Computed values

## B-Nb2O5 in C2/c
DFT (LDA) results
computed widest DOS gap near the Fermi level EF: 2.373 eV
computed energy of the lowest unoccupied state relative to the highest occupied state: 2.373 eV
measured: Nb2O5 (phase not stated): band gap = 3.4 eV (approximate)

## rock-salt HfC in Fm-3m, (001) surface, 4.7 Å film
DFT (PBE) results
average DOS within approximately ±0.2 eV of the Fermi level: 0.127 states/eV per atom

## BiTaS4 in P-6m2
PBE+D3(BJ) results
average DOS within approximately ±0.4 eV of the Fermi level: 0.639 states/eV per atom

## KGaF4 (potassium gallium fluoride) in No. 119, (100) slab, 3.7 Å thick film
DFT (LDA) results
ionization potential: 8.15 eV